Calculated properties

GGA-PBEsol run on O/Ru(0001) at θ = 1/4 ML, hcp hollow sites, (2×2), band of the bend of CH bonded to two C and Pt (the 6th highest in wavenumber of 7 such; 2 modes per cell) at the reacting site after the step Pt(MeCp)Me3 → Pt(MeCp)Me2* + Me*, in-plane cell area of 1.0 nm² (remark: not checked against measurements; the product may have lower forms) finished: absolute IR intensity A per cell (E-field perpendicular to the surface) = 4.4 km/mol
RPBE//rev-vdW-DF2 run on the reaction Mo(C6H6)2* → Mo(cyclo[CCHCHCHCHCH])(C6H6)* + H* on Si-terminated tetragonal MoSi2(112) (remark: the barrier may be too low, as DFT didn't follow the whole path; the barrier may be far too high, as the top wasn't joined to the reactant; no saddle, as the path falls straight to the products) finished: highest energy on the proposed pathway, relative to the vapour-phase reactant = 0.78 eV
RPBE//rev-vdW-DF2 run on reaction Pt(CH3)3(Cp)* → Pt(CH3)3* + (Cp)* on Si-terminated PtSi(011) (axes b < a < c) precovered with 3.8 CH3 per nm², in-plane cell area 1.58 nm² (remark: the barrier may be too high, as the path starts above the reactants' lowest state; the saddle has no imaginary mode on a rigid slab; the clean surface's value is doubtful; it binds differently on the clean surface; further bonds break past the saddle) finished: transition-state energy relative to that on the clean surface, both referenced to the gas phase = 0.82 eV
harmonic transition-state theory on r²SCAN+rVV10//rev-vdW-DF2 run on surface reaction SiHCl3(ads) → SiCl3(ads) + H(ads) on Ni/Si-terminated NiSi(111) initially covered with CH2CHCH2 at 1.7 per nm², in-plane cell area 1.16 nm² (remark: the same calculation in rev-vdW-DF2 missed its lab check on clean surfaces' barriers; any barrier to entering the layer is left out; may be too fast, as any rise to the separated fragments isn't counted) finished: log10 of the unblocked reaction probability per gas-surface encounter at 300 °C (no blocking by the layer) = -1.3
RPBE ΔSCF on r²SCAN+rVV10 geometries run on pristine tungsten (110) substrate, Cl atom (bonded to 3 W of the surface) of reacted SiH3Cl (split into SiH3 (on W) and Cl (on W)), coverage 0.88 × 10¹⁴ cm⁻² (remark: not checked against measurements; other products may be lower) finished: ΔBE(Cl 2p3/2) vs. Cl bonded to Si in SiH3Cl(g) (adsorbate-free surface work function Φ added) = -1.88 eV
r²SCAN+rVV10 run on tungsten substituted on the Hf sublattice and paired with a neighbouring S vacancy in free-standing 1T-HfS2 monolayer (remark: an unsure charge correction; such values missed their lab check) finished: (-/2-) level relative to the valence band maximum = 2.22 eV, (-/2-) level's depth below the conduction band minimum = -0.59 eV, ε(-1/-2) − E_vac = -4.49 eV
RPBE run on F interface diffusion at the Rh(111) ∥ TaN(0001) CSL interface (WC-type TaN, N termination), near-coincidence 16:13 cell, rotated through 13.9°, TaN layer under 1.5% and 1.5% in-plane strain (remark: the same calculation in r2SCAN missed its lab check; an idealized interface; some host atoms leave their sites in the lowest form; the defect probably lies lower away from the interface) finished: E(F_i) − E(most stable F state there) = 2.42 eV
LAK on r²SCAN geometries run on amorphous In-Ga-Zn oxide (In:Ga:Zn = 1:4:1), O atom (bonded to 2 Ga and 1 Zn; 2.84 Å from the defect) at an O vacancy (charge 0; the missing O was bonded to 3 Ga; nearest metals Ga at 1.5 Å, Ga at 1.7 Å, Ga at 2.5 Å, Ga at 3.3 Å and Ga at 3.5 Å) (remark: such values missed their lab check; a learned potential made the glass) finished: C_Q(¹⁷O) = 4.04 MHz
RPBE//rev-vdW-DF2 run on reaction Rh(acac)(cod)* → Rh(acac)* + cod* on Rh(211) precovered with 11.2 B per nm², 1.78 nm² cell, acac: acetylacetonate, cod: 1,5-cyclooctadiene (remark: the barrier may be far too high, as the path may not begin at the reactant's lowest pose; the clean surface was searched harder than the layer; DFT didn't follow the whole path; it binds differently on the clean surface) finished: transition-state energy relative to that on the clean surface, both referenced to the gas phase = 1.03 eV
harmonic transition-state theory on optB88-vdW//rev-vdW-DF2 run on reaction Cu(hfac)(cod)* → Cu(CF3C(O)CC(CF3)O)(cod)* + H* on Al-terminated θ-CuAl2(001) precovered with 21.9 Cu per nm², 1.83 nm² cell, cod: 1,5-cyclooctadiene, hfac: hexafluoroacetylacetonate (remark: the same calculation in rev-vdW-DF2 missed its lab check on clean surfaces' barriers; the barrier may be far too high, as the path may not begin at the reactant's lowest pose; counts from the reactant's rearranged layer; the top may be too high, as its layer is in a higher form than the reactant's; the layer is metastable; may be too fast, as any rise to the separated fragments isn't counted) finished: reactive sticking coefficient at 300 °C (log10) = 0.0
HSE run on h-BN (P6_3/mmc), N_B, at the measured lattice, charge -1, spin 1/2, about Cs symmetry, nucleus: B with 3 N at 1.45 to 1.48 Å, 2.5 Å from the atom with the most spin, mean of 2 alike (remark: a lower, rearranged state exists; in a test radical the isotropic part was over 25% off the all-electron value) finished: isotropic component of the boron-11 hyperfine interaction = 10.3 MHz, A_dip(¹¹B) (A∥ = A_iso + 2A_dip) = 2.08 MHz
ωB97X-D3(BJ) run on product complex of the gas-phase abstraction Pt(CH3)3Cp + F → Pt(CH2)(CH3)2Cp + HF, multiplicity: doublet finished: C–H separation for the bond that undergoes scission in the reaction = 1.90 Å, Mayer bond index of the C-H bond that the reaction cleaves = 0.18, F–H distance (bond formed in the reaction) = 0.96 Å, Mayer bond order (MBO) of the F–H bond created during the reaction = 0.87
r²SCAN run on amorphous oxide of In and Ga in the atomic ratio 2:1, In atom (bonded to 6 O at 2.06 to 2.23 Å), melt-quench model no. 3, without defects (remark: such values missed their lab check, which had only other elements; a learned potential made the glass) finished: QCC C_Q for In-115 = -168 MHz, electric field gradient asymmetry parameter = 0.61
LAK on r²SCAN geometries run on amorphous oxide of In and Zn in the atomic ratio 5:1, In atom (bonded to 6 O; 3.73 Å from the defect) at an O vacancy (charge +2; the missing O was bonded to 1 In and 2 Zn; nearest metals In at 2.2 Å, Zn at 2.3 Å, Zn at 2.5 Å, In at 3.2 Å and In at 3.7 Å) (remark: such values missed their lab check, which had only other elements; a learned potential made the glass) finished: QCC C_Q for In-115 = -240 MHz
rev-vdW-DF2//r²SCAN+rVV10 run on hydroxylated α-Al2O3(0001) surface (15.3 bridging OH nm⁻²), reaction O-H* + Sb(NMe2)3 → O-Sb(NMe2)2* + HNMe2 (first ligand exchange), A = 1.37 nm² per surface cell (remark: not checked against measurements) finished: E_ads before reaction (negative = bound) = -0.74 eV, reaction energy from separated reactants to separated products = -0.87 eV, reaction energy from separated reactants to separated products, best site found = -1.00 eV, ΔE_rxn from the separated reactants to the adsorbed products, prior to desorption = -0.50 eV
PBEsol on HSE06 geometries run on 4H-SiC (P6_3mc), Cl_C–Mg_Si pair, 4H polytype, charge 0, spin 1/2, on the hexagonal site of C and the quasi-cubic site of Si, about C1 symmetry, nucleus: Si with 3 C at 1.83 Å, 1 Cl at 2.47 Å and 3 Si at 2.61 to 2.64 Å, with the most spin (remark: the isotropic part lacks core polarization) finished: isotropic hyperfine constant a(²⁹Si) = -80.9 MHz, ²⁹Si anisotropic hyperfine parameter b (with A∥ = a + 2b) = -40.0 MHz
r²SCAN run on an extra Ni atom in amorphous As2Se3, charge 0, mean over cells (remark: a learned potential made the glass; the guest binds to a flaw of the glass in some cells) finished: atoms-in-molecules charge of Ni in the pre-migration state = 0.25 e, M_tot (initial state of migration) = 0.0 Bohr magnetons, Ni nearest-neighbor distance before migration = 2.26 Å, E_strain(IS) of the amorphous host, migration = 1.01 eV
r²SCAN with HSE06 band edges run on ceria (CeO2) (Fm-3m), C on O's site, in the growth that favours it most, with chemical potentials relative to the elements of 0 eV for C and -3.28 eV for O (remark: not checked against measurements) finished: E_f(q = +4, E_F = E_VBM) = -6.54 eV, E_f(q = +3, E_F = E_VBM) = -3.58 eV, E_f(q = +2, E_F = E_VBM) = -1.39 eV, E_f(q = +1, E_F = E_VBM) = 1.10 eV, E_f(q = -1, E_F = E_VBM) = 7.27 eV, E_f(q = -2, E_F = E_VBM) = 9.78 eV
HSE run on amorphous In-Ga-Zn oxide (In:Ga:Zn = 1:1:2), O vacancy with one H 3.4 Å away (charge 0; as H on metal; the missing O was bonded to 1 Ga and 3 Zn; the metals nearest to the vacant site are Zn at 1.8 Å, Ga at 1.8 Å, Zn at 2.9 Å, Zn at 3.4 Å and Zn at 3.4 Å) (remark: not checked against measurements; a learned potential made the glass; a separate and much higher structure than the next lower charge's) finished: E_q − ½(E_(q−1) + E_(q+1)) (> 0: charge state q never stable) = 1.79 eV
transition-state theory with Eckart tunneling on PW6B95-D3(BJ)//ωB97X-D3(BJ) run on the gas-phase abstraction Sc(MeCp)3 + OH → Sc(cyclo[C(CH2)CHCHCHCH])(MeCp)2 + H2O (remark: not checked against measurements; in ωB97M-V at 300 °C it's limited by collisions, so only an upper bound; overstated, as the saddle lies below the reactants) finished: log10(k_∞/cm³ molecule⁻¹ s⁻¹) at 100 °C = -9.3, log10(k_∞/cm³ molecule⁻¹ s⁻¹) at 200 °C = -9.2, log10(k_∞/cm³ molecule⁻¹ s⁻¹) at 300 °C = -9.2, log10(k_∞/cm³ molecule⁻¹ s⁻¹) at 400 °C = -9.1
HSE06 on r²SCAN geometries run on amorphous In-Ga-Zn-O (In:Ga:Zn = 3:1:1), Ga atom (bonded to 5 O at 1.82 to 2.29 Å), melt-quench model no. 8, without defects (remark: such values missed their lab check; a learned potential made the glass; the sign means little, as η is near 1) finished: nuclear quadrupole coupling constant C_Q of ⁷¹Ga = -19.0 MHz
r²SCAN on r²SCAN+rVV10 geometries run on (101) face of alpha-cristobalite SiO2 carrying 4.9 hydroxyls per square nanometre as single silanols, Ge atom (in C8H24GeO2SbSi2; bonded to 2 O and Sb, and to O of the surface) of the adsorbed product of the step O-Ge(OMe)3* + Sb(SiMe3)3 → O-Ge(OMe)2(Sb(SiMe3)2)* + SiMe3(OMe) (earlier: Ge(OMe)4 binds at O-H and loses OMe as MeOH), coverage 0.61 × 10¹⁴ cm⁻² (remark: the product may have lower forms; less sure, as electrons probably drifted into a level that the hole pulls down) finished: Bader charge on Ge in the core-hole state, including the charge of the hole = 1.84 e, adsorbate's uptake of Bader electrons in response to core ionisation (overstates the charge transfer) = 0.18
RPBE run on OH adsorbed on bare TiC(100), coverage 0.82 per nm², reacted: split into O (on C and Ti) and H (on C), 1 O-H bond opened (remark: the same calculation in r2SCAN+rVV10 missed its lab check; other products may be lower) finished: adsorption energy of the reacted state relative to the gas-phase molecule (negative if exothermic) = -3.10 eV
transition-state theory on RPBE//r²SCAN+rVV10 run on clean GaN(10-10), with one Sc atom in the nearest like top site that isn't bonded to the site, reaction Ga(CH3)3(g) → Ga(CH3)2* + CH3* (dissociative adsorption; Ga(CH3)2 goes to the N atom and CH3 to the Ga atom) at two bonded surface atoms (bare Ga and bare N), 1.32 nm² cell (remark: r2SCAN+rVV10 missed its lab check on barriers) finished: log10(k/s⁻¹) from the adsorbed state at 700 °C = 12.1, log10(k/s⁻¹) from the adsorbed state at 900 °C = 12.2, log10(k/s⁻¹) from the adsorbed state at 1100 °C = 12.2
PBE0-D3(BJ)/SMD//B3LYP-D4 run on aqueous cleavage of the Sn-O bond of Sn(CH3)(OH)2-OSn(OH)2CH3 (a cluster model of a tin-oxo resist) by HF2⁻ with NH4⁺, with 3 extra waters treated explicitly, 1 mol L⁻¹ preassembled etchant, metal first coordinates the incoming group (remark: this method missed its lab check; includes the metal's uptake of water; the metal may hold too few waters; forms with a further bridge, which can be much lower, were left out) finished: ΔG of the reactant complex vs. separated reactants (25 °C) = -14.8 kJ/mol, ΔG‡(TS1) vs. separated reactants (Sn–F formation, 25 °C) = -0.3 kJ/mol, ΔG of TS2 vs. separated reactants (Sn–F formation, 25 °C) = -10.0 kJ/mol, ΔG of the second intermediate vs. separated reactants (bond intact, new ligand other than H2O on the metal, 25 °C) = -51.1 kJ/mol, ΔG(TS3, 2 H transfers) vs. separated reactants at 25 °C = -23.3 kJ/mol
DD-PBE0 on HSE06 geometries run on cassiterite (SnO2), Mn_Sn, charge -1, S = 2, approximately C2h symmetry finished: summed spin population Σρ(Mn) = 3.81 electrons, summed spin population Σρ(O) = 0.16 electrons, summed spin population Σρ(Sn) = 0.03 electrons
r²SCAN run on OsAl (Pm-3m), Si on Os's site (remark: not checked against measurements) finished: dissolution energy of Si with elemental bulk Si and Os as reference states = 0.72 eV
r²SCAN run on Re (P6_3/mmc), Y dissolved (remark: this method missed its lab check on differences between solutes; may not be converged with the cell's size; this route is in doubt) finished: equilibrium vacancy-mechanism diffusion activation energy Q, measured from its lowest-energy site = 3.97 eV
rev-vdW-DF2 run on MoF6 adsorbed on CH3-precovered Mo(321) with 5.4 CH3 per nm², in-plane cell area 1.11 nm² (remark: this method missed its lab check on clean surfaces; it may split as it lands) finished: adsorption energy E_ads (negative = bound) = -3.43 eV
optB86b-vdW on r²SCAN geometries run on NbSi2 (P6_222), Mn dissolved, chemical-potential range limited by precipitation of the pure elements or by vacancies forming spontaneously, without other compounds as competing phases (remark: not checked against measurements) finished: equilibrium activation energy for diffusion by the interstitial mechanism, relative to its most stable site (Nb-rich limit) = 2.99 eV, equilibrium activation energy for diffusion by the interstitial mechanism, relative to its most stable site (Si-rich limit) = 3.75 eV
HSE run on substitutional N on the O site near the interface of Al2O3 on GaN(0001), 2.7 Å into the amorphous Al2O3 from interface 1, the Ga face, (0001), of GaN against Al2O3, at a site bonded to 3 Al, Fermi level at the VBM of GaN, against N2 molecules and O2 molecules (remark: one site in one model; includes a wider rearrangement of the stack; not converged with the cell's size; not checked against measurements) finished: formation energy for a defect charge of +1 = 4.65 eV
r²SCAN on r²SCAN+rVV10 geometries run on (0001)-oriented β-Si3N4 with surface concentrations of 6.0 × 10¹⁴ NH2/cm² and 6.0 × 10¹⁴ NH/cm², Cl atom (in BClH3N2; bonded to B; accepting an H bond from N) of the adsorbed product of the step N-BCl2* + N2H4 → N-BCl(NHNH2)* + HCl (earlier: BCl3 binds at N-H and loses Cl as HCl), coverage 0.67 × 10¹⁴ cm⁻² (remark: the product may have lower forms) finished: Bader atomic charge q(Cl) in the electronic ground state = -0.75 e, Bader charge on Cl in the core-hole state, including the charge of the hole = 0.02 e, adsorbate's uptake of Bader electrons in response to core ionisation (overstates the charge transfer) = 0.17